Computed values

An O atom (neighbours Ga at 1.83 Å (which has 4 O), Zn at 1.86 Å (3 O), Ga at 1.92 Å (3 O); 2.27 Å from the defect) at an O vacancy (charge 0; the missing O was bonded to 1 In, 1 Ga and 1 Zn; nearest metals Ga at 1.5 Å, In at 1.9 Å, Zn at 2.2 Å, Ga at 3.3 Å and Ga at 3.4 Å) in InGaZnO$_{4}$ in a low-density amorphous state at 4.75 g/cm³ was studied in r2SCAN (remark: such values missed their lab check; a learned potential made the glass), where its oxygen-17 quadrupolar coupling C_Q equals 3.86 MHz and its quadrupole asymmetry parameter η equals 0.73.

Within HSE06 on r2SCAN geometries, an O atom (bonded to 2 Ga and 2 Zn; 2.66 Å from the defect) at an O vacancy holding one H (charge -1; as H on metal; the missing O was bonded to 3 Ga; nearest metals Ga at 1.8 Å, Ga at 2.0 Å, Ga at 2.3 Å, In at 2.8 Å and Ga at 2.9 Å) in amorphous 1:4:1 indium-gallium-zinc oxide (remark: such values missed their lab check; a learned potential made the glass; metals trap two of the electrons, and in HSE06 such forms are almost never as stable as charge +1; includes a lasting rearrangement of the glass) is found to have an oxygen-17 quadrupolar coupling C_Q of -3.48 MHz.